With MS-PBEl, we obtain for tetragonal Ni2Pd2CoFe5 (P4/mmm, #123) a density of states within about 0.4 eV of the Fermi level of 0.700 states/eV per atom, a spin polarisation near the Fermi level of -58.30 % and a largest spin moment on one atom of 3.076 μB. Calculations on rhombohedral AuPd2RhBa6 (R3, #146) with DFT (PBEsol) yield a density of states within about 0.4 eV of the Fermi level of 0.609 states/eV per atom. Calculations on orthorhombic Hf2B3C (Imm2, #44) with DFT (r2SCAN) yield a density of states within about 0.4 eV of the Fermi level of 0.264 states/eV per atom. With mBEEF, we obtain for monoclinic CrSb3Se6S2 (C2/m, #12) a density of states within about 0.4 eV of the Fermi level of 0.292 states/eV per atom, a spin polarisation near the Fermi level of -4.74 % and a largest spin moment on one atom of 2.911 μB.